Calculated properties

We ran PBEsol+D3(BJ) on Al3B5N8 in Amm2, orthorhombic (pressure: 2 GPa) (remark: doubtful) and found that its hole effective mass (harmonic mean over directions) is 1.125 mₑ.